First-principles data

With RPA@PBEsol, we obtain for Pt2Mo-type VNi₂ (remark: doubtful: it includes the strain energy of another functional's geometry) a ΔH_f of -0.21 eV per atom.

With r2SCAN, we obtain for NiPd₃InSb in P3m1, no. 156 a ΔH_f of -0.32 eV per atom.

In experiments on BaSiO3 (P212121), the formation enthalpy is -1597 kJ/mol, or -3.31 eV/atom (298 K). Calculations on 9R-BaSiO₃ with PBEsol yield a ΔH_f of -2.88 eV per atom.

Calculations on C₁₆H₁₁IS in P1, no. 1 with rVV10 yield a ΔH_f of -0.05 eV per atom.

Calculations on CaLi₄P₂ in R3̄m, no. 166 with PET-MAD-S 1.6 (machine-learned potential) yield a ΔH_f of -0.97 eV per atom.

Calculations on ordered Hf₁.₅Ti₀.₅CSe in P3̄m1, no. 164 with SCAN+rVV10 (remark: doubtful: it includes the strain energy of another functional's geometry) yield a ΔH_f of -1.29 eV per atom.

Calculations on LaAgS in P4/nmm, no. 129 with PBEsol yield a ΔH_f of -0.99 eV per atom.

With BLYP, we obtain for TaNiCo₄ in F4̄3m, no. 216 (remark: doubtful: it includes the strain energy of another functional's geometry) a ΔH_f of -0.04 eV per atom.

Calculations on ScTiPd in P6̄2m, no. 189 with r²SCAN+rVV10 yield a ΔH_f of -0.51 eV per atom.

With PBEsol, we obtain for Ta₂Nb₃Ti₂ in R3̄m, no. 166 a ΔH_f of 0.05 eV per atom.

With LDA, we obtain for BaSiP₂O₈ in C2/m, no. 12 (remark: doubtful: it includes the strain energy of another functional's geometry) a ΔH_f of -3.01 eV per atom.

With PBEsol, we obtain for YHfTi₂N₄ in P2/m, no. 10 a ΔH_f of -1.87 eV per atom.

Calculations on ZrTeS₄ in P2/m, no. 10 with r²SCAN+D3(BJ) yield a ΔH_f of -0.92 eV per atom.

With r2SCAN, we obtain for PtPdSb₄ in P4/mmm, no. 123 a ΔH_f of -0.24 eV per atom.

With r2SCAN, we obtain for NiAgCu₂ in P2/m, no. 10 (remark: doubtful: it includes the strain energy of another functional's geometry) a ΔH_f of 0.18 eV per atom.

With PET-OMat-S (machine-learned potential), we obtain for Hf₃FeNi₂ in P4/mmm, no. 123 a ΔH_f of -0.39 eV per atom.

Calculations on SnTeSe in P3m1, no. 156 with r²SCAN+D3(BJ) yield a ΔH_f of -0.26 eV per atom.

With PBEsol, we obtain for ordered Mg₀.₂₅Cd₀.₅Zn₀.₂₅Te in R3m, no. 160 (R3m-type order, 10% pairs of dissimilar atoms) a ΔH_f of -0.48 eV per atom.

With SevenNet-l3i5 (machine-learned potential), we obtain for YPt₂P₂ in P4/nmm, no. 129 a ΔH_f of -0.94 eV per atom.

Calculations on Pb₃P₄ in P4̄3m, no. 215 with LDA (remark: doubtful: this method may have relaxed the cell to another structure than the given one) yield a ΔH_f of 0.30 eV per atom.

With r2SCAN, we obtain for SrHOI in C2/m, no. 12 a ΔH_f of -2.11 eV per atom.

With r²SCAN-L, we obtain for HfW₂N in P4/nmm, no. 129 a ΔH_f of -0.88 eV per atom.

Calculations on HfAlS2 in R-3m with HSE06 (remark: doubtful: it includes the strain energy of another functional's geometry) yield a ΔH_f of -1.04 eV per atom.

With PBEsol, we obtain for Rb₂KYF₆ in Fm3̄m, no. 225 a ΔH_f of -3.31 eV per atom.

Calculations on SrCuZnAs₂ in I4̄m2, no. 119 with MS-B86bl (remark: doubtful: it includes the strain energy of another functional's geometry) yield a ΔH_f of -0.54 eV per atom.

With HSE06, we obtain for Sr₂YScPd₄Zn₄ in C2/m, no. 12 a ΔH_f of -0.70 eV per atom.

Calculations on CoAgSn₂ in P3̄m1, no. 164 with PET-OMat-S (machine-learned potential) yield a ΔH_f of -0.01 eV per atom.

With optPBE-vdW, we obtain for La₂NAs in P4/nmm, no. 129 a ΔH_f of -1.48 eV per atom.

With RPA@r²SCAN, we obtain for AgNa₂Cl₃ in P3̄m1, no. 164 (remark: doubtful: it includes the strain energy of another functional's geometry) a ΔH_f of -1.62 eV per atom.

Calculations on CaAg₂C₂O₆ in P3̄, no. 147 with mBEEF (remark: doubtful: it includes the strain energy of another functional's geometry) yield a ΔH_f of -1.60 eV per atom.

With LDA, we obtain for BiScO₃ in R3m, no. 160 (remark: doubtful: it includes the strain energy of another functional's geometry) a ΔH_f of -2.55 eV per atom.

With PET-OMat-S (machine-learned potential), we obtain for V2Pt3 in Cmcm a ΔH_f of -0.52 eV per atom.